Computed values

When orthorhombic gadolinium copper germanide (Gd3Cu4Ge4) [No. 71] is calculated with r2SCAN, the largest spin magnetic moment in an atom-centered sphere is 7.09 μB.
We ran r2SCAN on Pu2(CN2)3 [C2/m] and found that its largest spin magnetic moment in an atom-centered sphere is 4.47 μB.
When tetragonal Zr5Mn4Cu intermetallic [No. 123] is calculated with r2SCAN, the largest spin magnetic moment in an atom-centered sphere is 3.70 μB.
When Y2Ti2GeSi [P4mm] is calculated with r2SCAN, the largest spin magnetic moment in an atom-centered sphere is 0.71 μB.